Q: What does HISS give for a defect pair of a Sn substitutional on Hf and a C substitutional on O in baddeleyite-type hafnium dioxide (O site surrounded by 3 Hf atoms averaging 2.08 Å away, m_tot(q = 0) = 2 μB, m_tot(q = -1) = 1 μB, q = -1 not in its ground-state configuration) (remark: one charge is never the lowest (negative U); the spin is unsure; the host also self-traps holes; such values missed their lab check)?
A: The 0 K emission peak width (FWHM) for capture of a VBM hole by the -1 charge state is 0.52 eV.

Q: What does HISS give for N in an interstitial position in β-carborundum (spin state with total moment 1 μB for defect charge +2 and 0 μB for defect charge +1) (remark: the spin is unsure; such values missed their lab check)?
A: The PL FWHM (0 K, electron capture, initial charge +2) is 0.52 eV.

Q: What does HSE06 give for a defect pair of H in an interstitial position and a W substitutional on Hf in ordered Hf0.5Zr0.5O2 [Pc, monoclinic] (total spin moment of 2 μB in the -1 charge state and 1 μB in the -2 charge state, with a metastable structure in the -1 charge state) (remark: the host also self-traps holes; such values missed their lab check)?
A: The 0 K emission peak width (FWHM) for capture of a VBM hole by the -2 charge state is 0.48 eV.

Task: estimate the HISS result for Zn on Si's site next to interstitial Cu in diamond cubic Si [Fd-3m] (net spin 1 μB at charge 0 and 0 μB at charge -1) (remark: such values missed their lab check).
Answer: PL FWHM (0 K, electron capture, initial charge 0) 0.14 eV and 0 K emission peak width (FWHM) for capture of a VBM hole by the -1 charge state 0.12 eV

Task: estimate the HISS result for C on O's site in hexagonal La2O3 [P-3m1] (net spin 1 μB at charge +3 and 2 μB at charge +2, in a metastable form at charge +3) (remark: one charge is never the lowest (negative U); the host also self-traps holes; such values missed their lab check).
Answer: 0 K emission peak width (FWHM) for capture of a VBM hole by the +2 charge state 0.51 eV

Task: estimate the DD-r²SCAN result for a W substitutional on Al in aluminium nitride (spin state with total moment 2 μB for defect charge +1 and 3 μB for defect charge 0) (remark: the spin is unsure; such values missed their lab check).
Answer: 0 K emission peak width (FWHM) for capture of a VBM hole by the 0 charge state 0.50 eV

Q: What does HISS give for Fe on Y's site in cubic Y2O3 [Ia-3] (on the Y site with 6 O neighbours at a mean 2.28 Å, net spin 4 μB at charge -1 and 3 μB at charge -2, in a metastable form at charge -1) (remark: the host also self-traps holes; such values missed their lab check)?
A: The 0 K emission peak width (FWHM) for capture of a VBM hole by the -2 charge state is 0.52 eV.